{"formula": "Cu3NiO(PO4)2", "sg": "P21/c, No. 14", "case": "paired Cu-on-Ni and Ni-on-Cu antisites, charge: 0", "xc": "r²SCAN+U", "swap energy ΔE_swap for two nearby atoms [eV]": 0.55}
{"formula": "VO(PO4)", "sg": "P4/n", "case": "O and P on each other's sites, charge: 0", "xc": "r²SCAN+rVV10", "remark": "ends as another defect, in which an exchanged atom lies far from the site that it was given", "swap energy ΔE_swap for two nearby atoms [eV]": 7.96}
{"formula": "CuHg2InS4", "sg": "Pmn21, No. 31", "case": "paired Cu-on-Hg and Hg-on-Cu antisites, charge: 0", "xc": "DFT-r2SCAN", "swap energy ΔE_swap for two nearby atoms [eV]": 0.18}
{"formula": "Y3ZnN", "sg": "Pnma, No. 62", "case": "paired Y-on-Zn and Zn-on-Y antisites, charge: 0", "xc": "DFT-r2SCAN", "swap energy ΔE_swap for two nearby atoms [eV]": 4.74}